First-principles data

According to r2SCAN+rVV10 fit to orders, MnLaSbO (P4/nmm) (transition: Néel) has a Curie–Weiss temperature Θ_CW from exchange parameters fitted to magnetic orderings of -1764 K.

At the r2SCAN+U+rVV10 fit to orders level, Fe2Rb3Br2Cl7 (C2/m) (transition: Néel) shows a Curie–Weiss temperature Θ_CW from exchange parameters fitted to magnetic orderings of -427 K, a magnon bandwidth from energy mapping of 33 meV and a magnon velocity from energy mapping of 14.9 km/s.

At the r2SCAN+U fit to orders level, CrFe3O6 (Cmc21) (transition: Curie) shows a Curie–Weiss temperature Θ_CW from exchange parameters fitted to magnetic orderings of -1078 K.

At the r2SCAN+U+rVV10 fit to orders level, SrCoI4 (I41/a) (transition: Néel) shows a Curie–Weiss temperature Θ_CW from exchange parameters fitted to magnetic orderings of -17 K.

According to r2SCAN+U fit to orders, iron antimonate (I41md) (transition: Néel) has a Curie–Weiss temperature Θ_CW from exchange parameters fitted to magnetic orderings of -495 K, a magnon bandwidth from energy mapping of 37 meV and a magnon velocity from energy mapping of 10.7 km/s.

According to r2SCAN+U+rVV10 fit to orders, Mn2CaO4 (Cmcm) (transition: Néel) has a Curie–Weiss temperature Θ_CW from exchange parameters fitted to magnetic orderings of -14 K, a magnon bandwidth from energy mapping of 47 meV and a magnon velocity from energy mapping of 8.1 km/s.

According to r2SCAN+U fit to orders, BaFe2As2O8 (P1) (transition: Néel) has a Curie–Weiss temperature Θ_CW from exchange parameters fitted to magnetic orderings of 64 K, a magnon bandwidth from energy mapping of 24 meV and a magnon velocity from energy mapping of 1.8 km/s.

At the r2SCAN+U fit to orders level, FeTlF4 (C2/c) (transition: Néel) shows a Curie–Weiss temperature Θ_CW from exchange parameters fitted to magnetic orderings of -307 K, a magnon bandwidth from energy mapping of 31 meV and a magnon velocity from energy mapping of 12.4 km/s.

According to r2SCAN+U fit to orders, Ni2MgCl6 (Fdd2) (transition: Curie) has a Curie–Weiss temperature Θ_CW from exchange parameters fitted to magnetic orderings of 32 K.

At the r2SCAN+U fit to orders level, MnNiAc2O6 (I4/m) (transition: Curie) shows a Curie–Weiss temperature Θ_CW from exchange parameters fitted to magnetic orderings of 432 K, a magnon bandwidth from energy mapping of 245 meV and a spin stiffness D (fit to magnetic orderings) of 158 meV Å².

According to r2SCAN fit to orders, LiBa3CoVO8 (P3m1) (transition: Néel) has a Curie–Weiss temperature Θ_CW from exchange parameters fitted to magnetic orderings of -110 K.

According to r2SCAN+U fit to orders, FeCoLiO3 (C2/c) has a Curie–Weiss temperature Θ_CW from exchange parameters fitted to magnetic orderings of -315 K.

According to r2SCAN+U fit to orders, Ba2NiO3 (Cmcm) (transition: Néel) has a Curie–Weiss temperature Θ_CW from exchange parameters fitted to magnetic orderings of -546 K, a magnon bandwidth from energy mapping of 135 meV and a magnon velocity from energy mapping of 58.7 km/s.

According to r2SCAN+U fit to orders, Co2Cs2O5 (P63) (transition: Curie) has a Curie–Weiss temperature Θ_CW from exchange parameters fitted to magnetic orderings of -2095 K and a magnon bandwidth from energy mapping of 197 meV.

According to r2SCAN+U+rVV10 fit to orders, ferric chloride (R-3c) (transition: Néel) has a Curie–Weiss temperature Θ_CW from exchange parameters fitted to magnetic orderings of -574 K, a magnon bandwidth from energy mapping of 49 meV and a magnon velocity from energy mapping of 19.3 km/s. In experiments on FeCl3 (R-3), the Curie-Weiss temperature is -11.5 K.

At the r2SCAN+U fit to orders level, FeInO3 (R3m) (transition: Néel) shows a Curie–Weiss temperature Θ_CW from exchange parameters fitted to magnetic orderings of -1154 K.

According to r2SCAN+rVV10 fit to orders, ordered RbFe2Se1.5S1.5 (Pm) (transition: Néel) has a Curie–Weiss temperature Θ_CW from exchange parameters fitted to magnetic orderings of -2171 K, a magnon bandwidth from energy mapping of 293 meV and a magnon velocity from energy mapping of 110.7 km/s.

According to r2SCAN fit to orders, Mn4Cu2Ba3S8 (C2/m) (transition: Néel) has a Curie–Weiss temperature Θ_CW from exchange parameters fitted to magnetic orderings of -677 K.

At the r2SCAN+rVV10 fit to orders level, Lu2MnO2I4 (P-4m2) (transition: Néel) shows a Curie–Weiss temperature Θ_CW from exchange parameters fitted to magnetic orderings of -413 K, a magnon bandwidth from energy mapping of 39 meV and a magnon velocity from energy mapping of 15.4 km/s.

At the r2SCAN+rVV10 fit to orders level, TiMn2O6 (P1) (transition: Curie) shows a Curie–Weiss temperature Θ_CW from exchange parameters fitted to magnetic orderings of -103 K and a magnon bandwidth from energy mapping of 35 meV.

At the r2SCAN fit to orders level, vanadium monoxide (P63/mmc) (transition: Néel) shows a Curie–Weiss temperature Θ_CW from exchange parameters fitted to magnetic orderings of -2364 K.

At the r2SCAN+U fit to orders level, PdMnF5 (C2/c) shows a Curie–Weiss temperature Θ_CW from exchange parameters fitted to magnetic orderings of -58 K and a mean-field Néel temperature T_N from energy mapping of 240 K.

According to r2SCAN+rVV10 fit to orders, CuMn2RbAs2 (I4/mmm) (transition: Néel) has a Curie–Weiss temperature Θ_CW from exchange parameters fitted to magnetic orderings of -2052 K, a magnon bandwidth from energy mapping of 140 meV and a magnon velocity from energy mapping of 43.0 km/s.

According to r2SCAN fit to orders, copper iron sulfide (I-42d) (transition: Néel) has a Curie–Weiss temperature Θ_CW from exchange parameters fitted to magnetic orderings of -1741 K.